* VGaAl₂ in I-4m2, tetragonal: r²SCAN electrons per atom (filled shells, Al 3p) 2.1, band centre from the Fermi level (filled shells, Al 3p) -4.49 eV
* LaCo₂Al₉ in P6/mmm, hexagonal: r²SCAN colour CIELAB (L*) 82, colour CIELAB (a*) 1, colour CIELAB (b*) 8, colour CIELAB (C*) 8
* 15R-ZnS in R3m, rhombohedral: r²SCAN energy above hull 0.0 meV/atom, cohesive energy 3.19 eV/atom, density 4.13 g/cm³; vs lab value: ZnS (phase not stated): cohesive energy 3.18 eV per atom (bulk 3D crystal), density 4.1 g/cm³ (Ag-activated, small amount)
* Sc₃Ni₇Zn₂ in R-3m, rhombohedral: r²SCAN mean Bader charge (Sc) 1.56 e, mean Bader charge (Ni) -0.63 e, mean Bader charge (Zn) -0.13 e